Computed values

The point defect V_Te (q = 0) in rhombohedral GeTe (32-atom supercell) was studied in r2SCAN (remark: doubtful), where its calculated highest occupied to lowest unoccupied eigenvalue gap equals 0.167 eV. Within AM05, P substituting for Se in Sn3SeTe2 (P-3m1) (1 in 4) is found to have a calculated highest occupied to lowest unoccupied eigenvalue gap of 0.000 eV. Within HSE06, the point defect V_S (q = 0) (site 2 of 3) in TiSnS3Se (#156) ((0001)-oriented, in-plane biaxial strain of +1.6%, supercell size 24 atoms) is found to have a calculated highest occupied to lowest unoccupied eigenvalue gap of 0.746 eV, a cell spin magnetic moment of 2 μ_B and a largest atomic spin magnetic moment of 0.611 μ_B. The point defect N_i (q = 0) in Hf3Ge3N8 (#146) (28-atom supercell) was studied in HSE06@PBE, where its calculated highest occupied to lowest unoccupied eigenvalue gap equals 1.259 eV, its cell spin magnetic moment equals 1 μ_B and its largest atomic spin magnetic moment equals 0.151 μ_B. P substituting for Si (site 4 of 4) in SiGe (P3m1) (1 in 16) was studied in PBEsol, where its calculated highest occupied to lowest unoccupied eigenvalue gap equals 0.000 eV. Within HSE06, the point defect Mn_Cr in rhombohedral CrCl3 (on 1 of 8 sublattice sites) is found to have a calculated highest occupied to lowest unoccupied eigenvalue gap of 1.338 eV, a cell spin magnetic moment of 1 μ_B and a largest atomic spin magnetic moment of 3.815 μ_B. A neutral Se vacancy in chalcopyrite CuInSe2 (I-42d) (32-atom cell) was studied in LDA, where its calculated highest occupied to lowest unoccupied eigenvalue gap equals 0.000 eV. Within B3LYP, Y3Sc4InN8 (#47) is found to have a calculated highest occupied to lowest unoccupied eigenvalue gap of 1.721 eV. Within GFN1-xTB (tight binding), the point defect V_W (q = 0) in ordered W0.5Mo0.5S2 (#187) (24-atom supercell) (remark: doubtful: it relaxed to a cell whose proportions differ from the given one's by over 8%) is found to have a calculated highest occupied to lowest unoccupied eigenvalue gap of 0.147 eV. Within PBE, a nanosheet of PbSnSe2Te is found to have a calculated highest occupied to lowest unoccupied eigenvalue gap of 0.000 eV. Within LDA, B substituting for Si in SnSiGe2 (P-4m2) (25% B) is found to have a calculated highest occupied to lowest unoccupied eigenvalue gap of 0.000 eV. hexagonal GeSb4Te7 was studied in LDA, where its calculated highest occupied to lowest unoccupied eigenvalue gap equals 0.096 eV. NiFeSb (#160) was studied in r2SCAN+rVV10, where its calculated highest occupied to lowest unoccupied eigenvalue gap equals 0.000 eV. Within PBEsol, the point defect Ga_Ge in ordered Si0.5Sn0.25Ge0.25 (#115) (on 1 of 8 sublattice sites) is found to have a calculated highest occupied to lowest unoccupied eigenvalue gap of 0.000 eV. O substituting for F in K2PtF6 (P-3m1) (5.56% O) was studied in HSE06@PBE, where its calculated highest occupied to lowest unoccupied eigenvalue gap equals 2.460 eV, its cell spin magnetic moment equals 1 μ_B and its largest atomic spin magnetic moment equals 0.386 μ_B. Pb substituting for Ga (site 3 of 6) in Ga6P5As (Pm) (1 in 12) was studied in PBE, where its calculated highest occupied to lowest unoccupied eigenvalue gap equals 0.000 eV.